Crystal	Case	Theory	Remark	Result
O-covered TiN(111) (1 ML O in the sites the next N layer would occupy), 1/3 of the O carrying H	reaction Ru(C6H6)(chd) → C12H13Ru* + H* (by C-H scission; Ru(C6H6)(chd) = (benzene)(1,3-cyclohexadiene)ruthenium), slab cell with a surface area of 0.93 nm²	r2SCAN+rVV10	not checked against measurements; other bonds change too	reaction energy from the separated reactants to the adsorbed products 1.11 eV
amorphous HfO2 with 6.7 OH per nm²	reaction [C6H6N]* + Hf(OiPr)4 → OiPr* + [C6H6N]Hf(OiPr)3 (Hf(OiPr)4 = tetraisopropoxohafnium) at a full inhibitor layer of aniline (bound by aniline + OH* → C6H6N* + H2O; 4.2 per nm²), 1.19 nm² cell, gas at 10 Pa	transition-state theory on rev-vdW-DF2//r2SCAN+rVV10	not checked against measurements; crowded by its periodic images; from a constrained structure, not a true saddle; one patch of a glass that a learned potential made; with estimated vibrations	k$_B$ T² d ln k/dT for the reaction from the adsorbed state at 250 °C 1.79 eV; log10[k(250 °C)/s⁻¹] for the adsorbed precursor state reacting -6.4
bare Co(0001)	bis(cyclopentadienyl)cobalt adsorbed on a full inhibitor layer of butanethiol (bound by BuSH → C4H9S* + ½ H2; 6.1 per nm²), 1.47 nm² cell	transition-state theory on optB88-vdW//r2SCAN+rVV10	not checked against measurements; its electronic state is in doubt; with estimated vibrations	log10 of the first-order rate constant for molecular desorption in s⁻¹ at 150 °C 12.1; log10 of the first-order rate constant for molecular desorption in s⁻¹ at 250 °C 13.0
θ-TaN(0001), with a full layer of NH in the places of the next N	reaction N-H* + MoO2Cl2 → N-MoOCl2(OH)*, 0.89 nm² cell	r2SCAN+rVV10	this method missed its lab check on barriers; crowded by its periodic images; the adsorbed molecule is an ion	activation barrier from the adsorbed state 0.96 eV
clean copper (111) surface	bis(cyclopentadienyl)dimethylhafnium adsorbed on a full inhibitor layer of acetylacetone (enol) (bound by Hacac → C5H7O2* + ½ H2; 2.7 per nm²), less one molecule per cell,, slab cell with a surface area of 1.48 nm²	rev-vdW-DF2//r2SCAN+rVV10	not checked against measurements	adsorption energy for molecular (undissociated) adsorption, negative if favorable -0.82 eV
clean tungsten (110) surface	reaction [C8H17S]* + HfCl4 → Cl* + [C8H17S]HfCl3* at a full inhibitor layer of 1-octanethiol (bound by OctSH → C8H17S* + ½ H2; 6.1 per nm²), less one molecule per cell,, in-plane cell area 1.48 nm², pressure of the gas 10 Pa	transition-state theory on rev-vdW-DF2//r2SCAN+rVV10	not checked against measurements; from a constrained structure, not a true saddle; the top may be a constrained point on the way into the layer; with estimated vibrations	log10[k(250 °C)/s⁻¹] for the adsorbed precursor state reacting -2.8
clean ruthenium (0001) surface	reaction CoCp2 → C10H9Co* + H* (by C-H scission; CoCp2 = bis(cyclopentadienyl)cobalt) at a full inhibitor layer of (dimethylamino)trimethylsilane (bound by SiMe3(NMe2) → SiC5H14N* + ½ H2; 1.9 per nm²), less one molecule per cell,, in-plane cell area 1.57 nm², pressure of the gas 10 Pa	transition-state theory on optB88-vdW//r2SCAN+rVV10	not checked against measurements; an unconfirmed saddle; assumes that the H is carried off; with estimated vibrations	log₁₀ of the net reaction rate per surface site (s⁻¹) at 150 °C, side reactions ignored 4.3; log₁₀ of the net reaction rate per surface site (s⁻¹) at 250 °C, side reactions ignored 4.2; log₁₀ of the net reaction rate per surface site (s⁻¹) at 350 °C, side reactions ignored 4.2
Ru(dmpd)2-dosed a-Ta$_2$O$_5$, 4.7 OH/nm², i.e. O-H* + Ru(dmpd)2 → O-Ru(dmpd)* + Hdmpd	reaction Ru(dmpd)* + H2 → RuH* + Hdmpd, in-plane cell area 1.27 nm², pressure of the gas 10 Pa	transition-state theory on r2SCAN+rVV10	not checked against measurements; one patch of a glass that a learned potential made; the precursor's own reaction is doubtful; the product can fall back, so it assumes a further step that takes 1 s; the reference surface relaxed to a lower form; the saddle covers only part of the step; the slab has a lower form	log₁₀ of the net reaction rate per surface site (s⁻¹) at 150 °C, side reactions ignored -9.1; log₁₀ of the net reaction rate per surface site (s⁻¹) at 250 °C, side reactions ignored -9.5; log₁₀ of the net reaction rate per surface site (s⁻¹) at 350 °C, side reactions ignored -9.8; log₁₀ of the net reaction rate per surface site (s⁻¹) at 450 °C, side reactions ignored -10.0